Within HSEsol+SOC, ordered Sn0.5Si2.5N4 (space group Pm, monoclinic) is found to have a calculated E_gap of 4.63 eV. Within HSE06, Al1 F6 Sr1 (space group Fm-3m, cubic) (+1.2% biaxial strain in the (001) plane) is found to have a DOS within ~0.2 eV of E_F of 1.546 states/eV per atom, a ΔE vs. the undeformed cell of 2.063 meV/atom and an average of the two in-plane principal stresses (tension taken as positive) of 1.347 GPa. Within N12, Al4BAs3P2 (space group R3m) is found to have a harmonic average of the effective mass of holes over crystal directions of 0.242 mₑ. Within r2SCAN, Mg4RhAg (space group P4/mmm) is found to have a heat of formation of -0.29 eV per atom.